Calculated properties

the reaction AlHI* → AlI* + H* on Mo(110) by harmonic transition-state theory on rev-vdW-DF2 (remark: this method missed its lab check on barriers; an adsorbate has partly split) => log10 k$_{f}$(200 °C) in s⁻¹ 12.9, log10 k$_{f}$(300 °C) in s⁻¹ 12.9, log10 k$_{f}$(400 °C) in s⁻¹ 12.9
dissociation of adsorbed H$_{2}$O into adsorbed OH and H on O-covered, Si-terminated tetragonal MoSi$_{2}$(112) (12.1 O nm⁻²), surface cell area 1.24 nm² by harmonic transition-state theory on optB88-vdW//rev-vdW-DF2 (remark: the same calculation in rev-vdW-DF2 missed its lab check on clean surfaces' barriers; the surface itself rearranges; the layer has a lower arrangement that the search missed; may include a further rebuilding of the surface) => log10 k$_{f}$(200 °C) in s⁻¹ 6.3, log10 k$_{f}$(300 °C) in s⁻¹ 7.4, log10 k$_{f}$(400 °C) in s⁻¹ 8.2